{"formula": "Ag2Au3SeS4", "sg": "C2/m", "xc": "r²SCAN", "ΔEf [eV per atom]": -0.12}
{"formula": "PbTi2SnO6", "sg": "R3", "xc": "r²SCAN+rVV10", "ΔEf [eV per atom]": -2.58}
{"formula": "TaS2Br2", "sg": "P-1", "xc": "r²SCAN+rVV10", "ΔEf [eV per atom]": -0.94}
{"formula": "ZrTiN2", "sg": "R-3m", "xc": "r²SCAN", "ΔEf [eV per atom]": -1.89}
{"formula": "Sr5Al9", "sg": "R-3m", "xc": "GGA-PBE", "ΔEf [eV per atom]": -0.26}
{"formula": "Au2ZrAl", "sg": "Fm-3m", "xc": "r²SCAN", "ΔEf [eV per atom]": -0.58}
{"formula": "Hf3Mo2C4", "sg": "P-3m1", "xc": "r²SCAN", "ΔEf [eV per atom]": -0.71}
{"formula": "InHfS2", "sg": "R-3m", "xc": "r²SCAN", "ΔEf [eV per atom]": -1.27}
{"formula": "Rh2FeSn", "sg": "Fm-3m", "xc": "r²SCAN", "ΔEf [eV per atom]": -0.33}
{"formula": "Y3Ir2PtSn3", "sg": "P-62m", "xc": "r²SCAN", "ΔEf [eV per atom]": -0.98}
{"formula": "magnesium thioaluminate", "sg": "R-3m", "xc": "r²SCAN", "ΔEf [eV per atom]": -1.37}
{"formula": "ErCuHg2", "sg": "F-43m", "xc": "GGA-PBEsol", "ΔEf [eV per atom]": -0.30}